Computed values

Task: estimate the r²SCAN result for a (150)-oriented Hf2NPt surface in Cmcm.
Answer: work function 3.56 eV

Q: What does r²SCAN give for a (010)-oriented Pt2Ta surface in Pnma?
A: The work function is 5.14 eV.

Measurements on NbSi2 (P6222) find a work function of 4.2 eV.
Q: What does r²SCAN give for a (0001)-oriented C40 niobium disilicide surface?
A: The work function is 4.03 eV.

Q: What does r²SCAN give for a (33-1)-oriented Pd5Sb3 surface in C2/c?
A: The work function is 4.70 eV.

Task: estimate the r²SCAN result for a (310)-oriented Co3Sn7 surface in Im-3m (non-spin-polarized).
Answer: work function 4.32 eV

Q: What does r²SCAN give for a (10-12)-oriented BCSc surface in P63/mmc?
A: The work function is 3.60 eV.

Task: estimate the r²SCAN result for a (010)-oriented Al3Fe2Si3 surface in P21/c (non-spin-polarized).
Answer: work function 4.53 eV

Q: What does r²SCAN give for the (0001) surface of PdTi8As4Te8 in R-3m?
A: The work function is 4.79 eV.

Task: estimate the r²SCAN result for a (100)-oriented P4RaRh2 surface in I4/mmm.
Answer: work function 3.77 eV

Task: estimate the r²SCAN result for a (131)-oriented Mo3NiPt2 surface in Cmmm.
Answer: work function 5.01 eV

Q: What does r²SCAN give for the (210) surface of A15 Nb3Pt in Pm-3n?
A: The work function is 4.10 eV.

Task: estimate the r²SCAN result for a (111)-oriented B2 RuSc surface.
Answer: work function 3.81 eV

Task: estimate the r²SCAN result for a (221)-oriented CsCl-type CoHf surface.
Answer: work function 3.55 eV

Q: What does r²SCAN give for the (2-1-11) surface of Ag3O in P-31m?
A: The work function is 4.96 eV.

Q: What does r²SCAN give for the (110) surface of L12 MgAg3 in Pm-3m?
A: The work function is 4.09 eV.

In the lab, Ag (phase not stated) shows a work function of 4.26 eV (relatively uncertain value, photoemission).
Task: estimate the r²SCAN result for a (20-21)-oriented 2H-metallic silver surface.
Answer: work function 4.28 eV